Simulation summary

crystal	space group	case	functional	remark	result
OsLi2Cl6	R-3	Ta incorporated on the Os sublattice, substituted fraction x = 1/4	HSE06+D3(BJ)	-	average DOS within approximately ±0.4 eV of the Fermi level 0.113 states/eV per atom; spin polarization around the Fermi energy -96.71 %; total spin moment per cell 5 μB; maximum spin magnetic moment on a single atom 1.195 μB
Al8Mg3Ca	P3m1	Ge incorporated on the Al sublattice (site 4 of 4), substituted fraction x = 1/24	HSE06	-	average DOS within approximately ±0.4 eV of the Fermi level 0.368 states/eV per atom
Y5CuTe4	I4/m	Au substituting for Cu, 1 in 4	HSE06	-	average DOS within approximately ±0.4 eV of the Fermi level 0.413 states/eV per atom
MnFeGa12	Amm2	neutral Ga vacancy (next to 1 Fe, 9 Ga and 1 Mn), 28-atom cell	optB86b-vdW	doubtful: a label or description may not fit the structure that was computed	average DOS within approximately ±0.4 eV of the Fermi level 0.395 states/eV per atom
Sn6ScLa	P4/mmm	neutral Sc on the Sn site (next to 4 Sc and 8 Sn), 32-atom supercell	GGA-PBEsol	-	average DOS within approximately ±0.4 eV of the Fermi level 0.581 states/eV per atom
Ti5Ge3	P63/mcm	-	GGA-PBEsol	-	average DOS within approximately ±0.4 eV of the Fermi level 0.739 states/eV per atom
W2MgO6	Pmn21	Ca incorporated on the Mg sublattice, substituted fraction x = 1/4	r²SCAN	-	average DOS within approximately ±0.4 eV of the Fermi level 0.282 states/eV per atom
RhW3B3	Cmcm	neutral B vacancy (next to 2 B), 42-atom supercell	GGA-PBEsol	-	average DOS within approximately ±0.4 eV of the Fermi level 0.439 states/eV per atom
Nb2Hf2CN3	P4/mmm	neutral C vacancy, 32-atom supercell	GGA-PBEsol	-	average DOS within approximately ±0.4 eV of the Fermi level 0.388 states/eV per atom
Co6ZrSi4	P-6m2	neutral Co vacancy (12-fold site), 33-atom cell	LDA	-	average DOS within approximately ±0.4 eV of the Fermi level 0.676 states/eV per atom
μ-Ni7Ta6	-	-	LDA	-	average DOS within approximately ±0.4 eV of the Fermi level 1.014 states/eV per atom
PtPd6Au	P4/mmm	Cu substituting for Pt, 1 in 4	HSEsol	-	average DOS within approximately ±0.4 eV of the Fermi level 1.029 states/eV per atom
ZrHf3C2N2	R3m	neutral C vacancy (next to 6 Hf), 32-atom supercell	r2SCAN+SOC	-	average DOS within approximately ±0.4 eV of the Fermi level 0.239 states/eV per atom
V2CS	P63/mmc	Cr incorporated on the vanadium sublattice, substituted fraction x = 1/16	r²SCAN	-	average DOS within approximately ±0.4 eV of the Fermi level 0.637 states/eV per atom; spin polarization around the Fermi energy 6.10 %; maximum spin magnetic moment on a single atom 2.245 μB
SnLaO	P4/nmm	N incorporated on the O sublattice, substituted fraction x = 1/8	r²SCAN	doubtful	average DOS within approximately ±0.4 eV of the Fermi level 0.292 states/eV per atom
Ga6ScLa	P4/mmm	-	optB86b-vdW	-	average DOS within approximately ±0.4 eV of the Fermi level 0.454 states/eV per atom